First-principles data

tetragonal CaFe₂Si₂ (#139), [100] axis strained uniaxially by +1%
functional: TPSS
density of states within about 0.2 eV of the Fermi level: 0.719 states/eV per atom
spin polarisation near the Fermi level: -39.90 %
largest spin moment on one atom: 1.637 μB

tetragonal HfSb₂ (#129)
functional: MS1
density of states within about 0.2 eV of the Fermi level: 0.367 states/eV per atom

BaZn2PtAu (I4mm)
functional: PBEsol
density of states within about 0.2 eV of the Fermi level: 0.422 states/eV per atom
shear modulus (Hill average): 18.85 GPa
Young's modulus (Hill average): 52.32 GPa
elastic constant C11: 105.8 GPa
elastic constant C12: 46.46 GPa
elastic constant C13: 76.30 GPa

hexagonal Ti₂Zn (#194), at the lattice parameters of Ti₂Al
functional: PBEsol
density of states within about 0.2 eV of the Fermi level: 1.721 states/eV per atom
largest spin moment on one atom: 0.000 μB
Drude plasma energy (mean over directions): 3.454 eV
Drude plasma energy (in the basal plane): 2.840 eV
Drude plasma energy (along c): 4.433 eV
resistivity times mean free path, ρλ (mean over directions): 9.014 10⁻¹⁶ Ω m²

trigonal Sc₂S (#164)
functional: r2SCAN
density of states within about 0.2 eV of the Fermi level: 0.994 states/eV per atom
mean Fermi velocity: 2.389 10⁵ m/s

tetragonal Ta₂Zr₂GeSi (#99)
functional: mBEEF
density of states within about 0.2 eV of the Fermi level: 0.623 states/eV per atom

trigonal Ge₄PbC₃ (#156)
functional: PBEsol
density of states within about 0.2 eV of the Fermi level: 0.222 states/eV per atom
shear modulus (Hill average): 47.14 GPa
Young's modulus (Hill average): 122.1 GPa
elastic constant C11: 156.5 GPa
elastic constant C12: 89.72 GPa
elastic constant C13: 38.94 GPa

tetragonal Pd₂AuIn (#123)
functional: PBEsol
density of states within about 0.2 eV of the Fermi level: 0.176 states/eV per atom
mean Fermi velocity: 6.343 10⁵ m/s
shear modulus (Hill average): 62.40 GPa
Young's modulus (Hill average): 166.5 GPa
elastic constant C11: 229.6 GPa
elastic constant C12: 127.0 GPa

cubic La₃CAs (#221)
functional: r²SCAN+D3(BJ)
density of states within about 0.2 eV of the Fermi level: 0.692 states/eV per atom

tetragonal Ti₂AgCu (#99)
functional: MS-PBEl
density of states within about 0.2 eV of the Fermi level: 0.579 states/eV per atom
mean Fermi velocity: 3.710 10⁵ m/s

tetragonal Ta₄Nb₃ (#139)
functional: MS-PBEl
density of states within about 0.2 eV of the Fermi level: 1.378 states/eV per atom

LiPdAl2 (Fm-3m)
functional: LDA
density of states within about 0.2 eV of the Fermi level: 0.224 states/eV per atom
mean Fermi velocity: 10.62 10⁵ m/s

rhombohedral GaAlNAs (#160), shear strain of +3.6% between the [0001] and [112̄0] directions
functional: MS-B86bl
density of states within about 0.2 eV of the Fermi level: 0.144 states/eV per atom
energy relative to the unstrained cell: 2.508 meV/atom
shear stress: 1.454 GPa

tetragonal CdSiN₂ (#119), at the lattice parameters of CdCN₂
functional: PBEsol
density of states within about 0.2 eV of the Fermi level: 0.091 states/eV per atom

Ag2Cu5Al (I4/mmm), on the lattice of Ag2Zn5Al
functional: HSE06
density of states within about 0.2 eV of the Fermi level: 0.186 states/eV per atom

tetragonal CaPd₂P₂ (#123)
functional: r²SCAN-L
density of states within about 0.2 eV of the Fermi level: 0.362 states/eV per atom

Ti3Ag (Pm-3n)
functional: r²SCAN+SOC
density of states within about 0.2 eV of the Fermi level: 1.099 states/eV per atom

rock-salt InN, [110] axis strained uniaxially by +3%
functional: optB88-vdW
density of states within about 0.2 eV of the Fermi level: 0.191 states/eV per atom
mean Fermi velocity: 2.767 10⁵ m/s
energy relative to the unstrained cell: 8.747 meV/atom
uniaxial stress, positive in tension: 6.786 GPa

tetragonal CaAu₃B (#99)
functional: PBEsol
density of states within about 0.2 eV of the Fermi level: 0.250 states/eV per atom
shear modulus (Hill average): 15.89 GPa
Young's modulus (Hill average): 45.70 GPa
elastic constant C11: 191.6 GPa
elastic constant C12: 70.21 GPa
elastic constant C13: 98.07 GPa

CuAl2-type AgIn₂
functional: PBEsol
density of states within about 0.2 eV of the Fermi level: 0.392 states/eV per atom
Drude plasma energy (mean over directions): 8.141 eV
Drude plasma energy (in the basal plane): 8.335 eV
Drude plasma energy (along c): 7.739 eV
resistivity times mean free path, ρλ (mean over directions): 9.364 10⁻¹⁶ Ω m²
resistivity times mean free path, ρλ (in the basal plane): 9.004 10⁻¹⁶ Ω m²

tetragonal Sn₄S₅ (#87), (110)-plane biaxial strain: +2.4%
functional: optB88-vdW
density of states within about 0.2 eV of the Fermi level: 0.475 states/eV per atom
energy relative to the unstrained cell: 6.816 meV/atom
mean in-plane stress, positive in tension: 1.806 GPa

tetragonal Ti₂ZnAl (#139)
functional: PBEsol
density of states within about 0.2 eV of the Fermi level: 0.936 states/eV per atom
mean Fermi velocity: 3.276 10⁵ m/s
shear modulus (Hill average): 56.27 GPa
Young's modulus (Hill average): 146.1 GPa
elastic constant C11: 173.9 GPa
elastic constant C12: 77.41 GPa

tetragonal ZnAgSb (#129)
functional: r2SCAN
density of states within about 0.2 eV of the Fermi level: 0.322 states/eV per atom

tetragonal La₂Pd₂PBiO₂ (#99)
functional: optPBE-vdW
density of states within about 0.2 eV of the Fermi level: 0.522 states/eV per atom

cubic VAu₇ (#225), at the lattice parameters of VRh₇
functional: PBEsol
density of states within about 0.2 eV of the Fermi level: 0.589 states/eV per atom
spin polarisation near the Fermi level: 35.78 %
largest spin moment on one atom: 2.438 μB

monoclinic Ti₂Pt₃ (#12)
functional: r2SCAN
density of states within about 0.2 eV of the Fermi level: 0.806 states/eV per atom

cubic Ca₄Ru (#221)
functional: r2SCAN
density of states within about 0.2 eV of the Fermi level: 0.744 states/eV per atom

rhombohedral Ba₂Au₃ (#166)
functional: r²SCAN+SOC
density of states within about 0.2 eV of the Fermi level: 0.537 states/eV per atom

cubic CaCu₂In (#225)
functional: WC
density of states within about 0.2 eV of the Fermi level: 0.461 states/eV per atom
mean Fermi velocity: 7.326 10⁵ m/s

tetragonal Al₂AgCu₅ (#123)
functional: LDA (VWN)
density of states within about 0.2 eV of the Fermi level: 0.302 states/eV per atom

cubic MnCo (#221), under biaxial strain of +3.6% in the (110) plane, other dimensions fixed
functional: optB88-vdW
density of states within about 0.2 eV of the Fermi level: 0.931 states/eV per atom
mean Fermi velocity: 3.162 10⁵ m/s
spin polarisation near the Fermi level: 80.57 %
largest spin moment on one atom: 2.916 μB
energy relative to the unstrained cell: 38.40 meV/atom
mean in-plane stress, positive in tension: 13.69 GPa

Ta2WRu3 (Amm2)
functional: rVV10
density of states within about 0.2 eV of the Fermi level: 0.774 states/eV per atom